Simulation summary

tetragonal BaHAt [P4/nmm] was studied in r²SCAN, where its E_form equals -1.45 eV/atom.
Within SevenNet-l3i5+D3(BJ) (machine-learned potential), orthorhombic SrGeOSe2 [P2_12_12_1] is found to have an E_form of -1.46 eV/atom.
Within rVV10, monoclinic KRhSeS [C2/m] (remark: doubtful: it includes the strain energy of another functional's geometry) is found to have an E_form of -0.77 eV/atom.
Within SevenNet-l3i5 (machine-learned potential), orthorhombic Ni5AsTeSe [Cmcm] (remark: doubtful: it includes the strain energy of another functional's geometry) is found to have an E_form of -0.25 eV/atom.
cubic CaTl3 [Pm-3m] was studied in rMS-RPBEl (remark: doubtful: it includes the strain energy of another functional's geometry), where its E_form equals -0.27 eV/atom.
Within TM, orthorhombic HfScGe2Sb2 [Imma] (remark: doubtful: it includes the strain energy of another functional's geometry) is found to have an E_form of -0.62 eV/atom.
trigonal Ba3AsPO2Se6 [P3m1] was studied in r²SCAN, where its E_form equals -1.60 eV/atom.
Within MS0, rhombohedral Mg3Hf2 [R-3m] (remark: doubtful: it includes the strain energy of another functional's geometry) is found to have an E_form of 0.04 eV/atom.
TaPtAl [F-43m] was studied in WC (remark: doubtful: it includes the strain energy of another functional's geometry), where its E_form equals -0.63 eV/atom.
Ni2Al [Pnma] was studied in HSE (remark: doubtful: it includes the strain energy of another functional's geometry), where its E_form equals -0.53 eV/atom.
Within HSE, monoclinic MgSn2Pb2Se5 [Cm] is found to have an E_form of -0.66 eV/atom.
CoPd2Ge5Sb3 [P1] was studied in PET-OMat-S (machine-learned potential), where its E_form equals -0.07 eV/atom.
Within r2SCAN+SOC, orthorhombic BaPd4B [Pnma] (remark: doubtful: it includes the strain energy of another functional's geometry) is found to have an E_form of -0.53 eV/atom.
Within r2SCAN+D3(BJ), Hf2TiTe6 [R-3] is found to have an E_form of -0.92 eV/atom.
Within r²SCAN, orthorhombic SnZrS3 [Pnma] is found to have an E_form of -1.30 eV/atom.
Within GGA-PBEsol, orthorhombic LaNiSnSi [Cmcm] is found to have an E_form of -0.80 eV/atom.
Within PET-MAD-S 1.6 (machine-learned potential), orthorhombic BaCa2Au2 [Cmc2_1] is found to have an E_form of -0.68 eV/atom.
In2SbAsS6Se2 [P1] was studied in r²SCAN, where its E_form equals -0.33 eV/atom.
hexagonal Zr3RhCu2Al3 [P-62m] was studied in r²SCAN, where its E_form equals -0.64 eV/atom.
Cu4As [I4/m] was studied in r²SCAN (remark: doubtful: it includes the strain energy of another functional's geometry), where its E_form equals 0.05 eV/atom.
Within MS-PBEl, hexagonal BaAuSn [P6_3/mmc] (remark: doubtful: it includes the strain energy of another functional's geometry) is found to have an E_form of -0.76 eV/atom.
Ni2AlSiGe2 [P1] was studied in r²SCAN, where its E_form equals -0.30 eV/atom.
Within r²SCAN, monoclinic CaLa2Ni4Ga2 [C2/m] (remark: doubtful: it includes the strain energy of another functional's geometry) is found to have an E_form of -0.46 eV/atom.
Within BEEF-vdW, monoclinic Ti7Nb3 [C2/m] (remark: doubtful: it includes the strain energy of another functional's geometry) is found to have an E_form of 0.07 eV/atom.
orthorhombic WNi2Co [Ama2] was studied in GGA-PBEsol, where its E_form equals -0.10 eV/atom.
cubic YAg2Al [Fm-3m] was studied in HSE (remark: doubtful: it includes the strain energy of another functional's geometry), where its E_form equals -0.36 eV/atom.
Within GGA-PBEsol, Pb8Mg2Te5SSe4 [Amm2] is found to have an E_form of -0.51 eV/atom.
orthorhombic Mg5S3TeSe [Imm2] was studied in r²SCAN, where its E_form equals -1.45 eV/atom.
Within PET-OMat-S (machine-learned potential), monoclinic CrPd2Au6 [C2/m] (remark: not the ground state) is found to have an E_form of -0.07 eV/atom.
Within PET-OMAD-S (machine-learned potential), orthorhombic TiAu2Zn2 [Cmcm] is found to have an E_form of -0.31 eV/atom.
Within r2SCAN+SOC, a nanosheet of rhombohedral Sc2PTe2 [R-3m] (number of layers: 1) (remark: doubtful: it includes the strain energy of another functional's geometry) is found to have an E_form of -1.28 eV/atom.
Within SCAN, trigonal WSiGe [P3_212] is found to have an E_form of 0.02 eV/atom.